Computed values

1. ordered ZrSe1.5S0.5, ultrathin sheet: HSE06 hybrid DFT electron affinity 5.02 eV
2. ordered W0.5Mo0.5S2, ultrathin sheet, uniaxial strain of -2% in the sheet plane, transverse to the shortest primitive vector: HSE06@PBE electron affinity 3.67 eV